Computed values

HISS gives a (100)-oriented V₈Au surface [I4/mmm] (13.3 Å film) (remark: doubtful: a missing or small moment may come from starting with too little spin, or none) a DOS near EF (about ±0.2 eV) of 0.765 states/eV per atom.

WC predicts that a (010)-oriented Ca₃Zn₂Ge₄ surface [C2/m] (8.4 Å film) has a DOS near EF (about ±0.2 eV) of 0.336 states/eV per atom.